DFT results

Crystal, System, Theory, Remark, Shortest bond length Hf-O [Å], Longest bond length Hf-O [Å], Shortest bond length Hf-F [Å], Longest bond length Hf-F [Å], Bond length Hf-F (to the adsorbate) [Å]
fluorinated (-111) face of monoclinic-phase HfO2 carrying 18.3 fluorine atoms per square nanometer, "surface Hf atom (bonded to 3 O and 4 F, and to F of the adsorbate; 2.2 Å below the adsorbate-free surface's top heavy atom) beside intact adsorbed WF6, surface coverage 0.76 nm⁻²", r²SCAN+rVV10, "the surface is metastable, as it has a lower form; a bond of the surface opens", 1.96, 2.25, 2.04, 2.37, 2.40